Computed values

compound	space group	case	theory	remark	result
β-GaS	P63/mmc	sheet, 1 layer	PBEsol+D3	doubtful	hole effective mass mh* harmonically averaged over directions 3.606 m0
KSnAs	-	slab cut parallel to the (10-10) plane, t ≈ 7 Å, outermost As atoms replaced with Bi	WC	-	WF 3.17 eV
cubic SrSnO3	Pm-3m	-	revPBE	-	K0 128 GPa
Mo3S4Se2	#8	two-dimensional (2D) nanosheet, 2 ML	DFT (LDA)	doubtful	me* 0.53 m0